At the r2SCAN+rVV10 level, a SnS/SnSe heterobilayer shows an adhesion energy of 22.5 meV/Å^2, an interlayer spacing of 3.24 Å and a potential step due to the interface dipole of -0.0309 eV. According to r2SCAN+rVV10, a Mo$_x$W$_{1-x}$Se$_2$ (x = 0.75)/WS$_2$ heterobilayer has an adhesion energy of 17.6 meV/Å^2, an interlayer spacing of 3.51 Å and a potential step due to the interface dipole of -0.0132 eV. According to r2SCAN+rVV10, SiH on PbI2 has an adhesion energy of 6.62 meV/Å^2, an interlayer spacing of 2.89 Å and a potential step due to the interface dipole of 0.0179 eV. At the r2SCAN+rVV10 level, a TiNBr/TeO$_2$ heterobilayer shows an adhesion energy of 12.4 meV/Å^2, an interlayer spacing of 3.11 Å and a potential step due to the interface dipole of -0.00502 eV. At the r2SCAN+rVV10 level, an In2Se3-tet/GaS heterobilayer shows an adhesion energy of 11.9 meV/Å^2, an interlayer spacing of 3.54 Å and a potential step due to the interface dipole of 0.0276 eV. According to r2SCAN+rVV10, a MoTe$_2$/TiNBr heterobilayer (remark: unreliable, as it has next to no gap) has an adhesion energy of 14.9 meV/Å^2, an interlayer spacing of 3.67 Å and a potential step due to the interface dipole of -0.998 eV. At the r2SCAN+rVV10 level, a PtSeS/ZrSSe heterobilayer shows an adhesion energy of 14.4 meV/Å^2, an interlayer spacing of 3.34 Å and a potential step due to the interface dipole of 0.00954 eV. According to r2SCAN+rVV10, a WSSe/PtTeSe heterobilayer has an adhesion energy of 16.2 meV/Å^2, an interlayer spacing of 3.49 Å and a potential step due to the interface dipole of -0.143 eV. According to r2SCAN+rVV10, a BiTeCl/WSeS heterobilayer has an adhesion energy of 12.3 meV/Å^2, an interlayer spacing of 3.32 Å and a potential step due to the interface dipole of 0.00414 eV. According to r2SCAN+rVV10, a BiTeBr/SiH heterobilayer has an adhesion energy of 6.93 meV/Å^2, an interlayer spacing of 2.74 Å and a potential step due to the interface dipole of -0.00469 eV. According to r2SCAN+rVV10, a SnSe$_2$/PtTeSe heterobilayer has an adhesion energy of 14.0 meV/Å^2, an interlayer spacing of 3.40 Å and a potential step due to the interface dipole of -0.0867 eV. According to r2SCAN+rVV10, ZrS2 on PtTeSe has an adhesion energy of 14.5 meV/Å^2, an interlayer spacing of 3.32 Å and a potential step due to the interface dipole of 0.0632 eV.